First-principles data

K2LuIO6 (Fm-3m, #225) by DFT-r2SCAN → mean Bader basin volume (K) 16.4 Å³, mean Bader basin volume (Lu) 11.7 Å³, mean Bader basin volume (I) 8.1 Å³, mean Bader basin volume (O) 13.7 Å³
Y3RhAu (P21/c, #14) by DFT-r2SCAN → mean Bader basin volume (Y) 18.6 Å³, mean Bader basin volume (Rh) 33.1 Å³, mean Bader basin volume (Au) 37.5 Å³
Mg5Pt6Ag (Immm, #71) by DFT-r2SCAN → mean Bader basin volume (Mg) 5.1 Å³, mean Bader basin volume (Pt) 24.2 Å³, mean Bader basin volume (Ag) 16.2 Å³
Hf4AuSi4 (C2/m, #12) by DFT-r2SCAN → mean Bader basin volume (Hf) 14.6 Å³, mean Bader basin volume (Au) 21.8 Å³, mean Bader basin volume (Si) 18.2 Å³